| compound | system | functional | remark | result |
|---|---|---|---|---|
| OH-terminated α-cristobalite SiO2(101), 4.9 single SiOH/nm² | reaction O-Mo(NMe2)3* → O-MoH(NMe2)2* + MeN=CH2 (β-hydride elimination; following O-H* + Mo(NMe2)4 → O-Mo(NMe2)3* + HNMe2; the grafted Mo is bonded to one O of the surface), 1.63 nm² cell | HSE06-D3(BJ)//r2SCAN+rVV10 | not checked against measurements; a structure isn't fully relaxed | energy of reaction to the separated products 2.15 eV; energy of desorption of the gaseous product 1.22 eV |
| reaction N2* → 2 N* on Si-terminated ZrSi2(021) (axes c < a < b) | - | RPBE//rev-vdW-DF2 | not checked against measurements | energy change of the surface reaction, each species adsorbed on its own -1.50 eV |
| CH2CO* → CHCO* + H* on Co(0001) | - | rev-vdW-DF2 | not checked against measurements | energy change of the surface reaction, each species adsorbed on its own -0.52 eV |
| the reaction CH3C(CH)CHC(CH2)CH3* + O* → CH3C(C)CHC(CH2)CH3* + OH* on Ru(0001) | - | r2SCAN+rVV10//rev-vdW-DF2 | not checked against measurements | energy change of the surface reaction, each species adsorbed on its own 0.34 eV |
| reaction TaBr* + H* → Ta* + HBr* on N-terminated ε-TaN(10-11) | - | optB88-vdW//rev-vdW-DF2 | this method puts whole depositions too far uphill | energy change of the surface reaction, each species adsorbed on its own 3.17 eV |
| surface decomposition of SiHF3* to SiF3* + H* on the Si termination of TaSi2(10-12) | - | r2SCAN+rVV10//rev-vdW-DF2 | not checked against measurements | energy change of the surface reaction, each species adsorbed on its own -0.76 eV |
| otherwise unpassivated Si(001)-(2×1) | reaction Ga(CH3)2* → GaCH3* + CH3* (decomposition of an adsorbed fragment; the group's CH3 moves to a surface Si atom that is three or more bonds from its site, and its Ga atom bonds to a surface Si atom that is two bonds from its site) at the two atoms of one dimer (Si-Ga(CH3)2 and Si-CH3), 2.36 nm² cell | r2SCAN+rVV10 | not checked against measurements | reaction energy to the product, at the best site found -1.54 eV |
| the reaction NH3* + I* → NH2* + HI* on Si-terminated TiSi(210) (axes b < c < a) | - | optB88-vdW//rev-vdW-DF2 | not checked against measurements | energy change of the surface reaction, each species adsorbed on its own 1.39 eV |
| the reaction CH3NCH2* → CH3NCH* + H* on Si-terminated MnP-type RhSi(011) (axes b < a < c) | - | RPBE//rev-vdW-DF2 | not checked against measurements | energy change of the surface reaction, each species adsorbed on its own 0.06 eV |
| glassy Si2N2O | reaction Si-O + NH3 → Si-NH2 + H-O of one molecule with one Si-O bond, at one 1.61 Å bond picked as typical, with the attacked Si bonded to 3 O and 1 N, and the leaving O to 2 Si at an angle of 122° to the bond | PBE0-D3(BJ) on r2SCAN+rVV10 geometries | the same calculation in r2SCAN+rVV10 missed its lab check on reaction energies; a learned potential made the glass; other bonds change too; the attacked bond doesn't fully break | reaction energy relative to the gas-phase molecule and the pristine glass (negative = exothermic) 1.81 eV |
| amorphous Si36N22C28H54 (SiCN:H, [H] = 39 at.%) | reaction Si-CH3 + NH3 → Si-NH2 + CH4 of one molecule with one Si-CH3 bond, at one 1.87 Å bond picked as typical, with the attacked Si bonded to 2 N and 2 C, and the leaving C to 3 H and 1 Si at angles of 107°, 111° and 115° to the bond | r2SCAN on r2SCAN+rVV10 geometries | the same calculation in r2SCAN+rVV10 missed its lab check on reaction energies; the glass is a bond-switching model | reaction energy (relative to the gas-phase molecule and pristine glass, by-product in the gas phase, negative if exothermic) -0.77 eV |
| bare TiN(100) surface | reaction C4H9S* + H2 → BuSH + H* at a full inhibitor layer of butanethiol (bound by BuSH → C4H9S* + ½ H2; 5.6 per nm²), 1.78 nm² cell | optB88-vdW//r2SCAN+rVV10 | r2SCAN+rVV10 missed its lab check on layers' densities and losses | ΔE_rxn (separated reactants → adsorbed products) 0.63 eV; energy of the separated products relative to the separated reactants 1.62 eV; energy required to desorb the gaseous product 0.99 eV |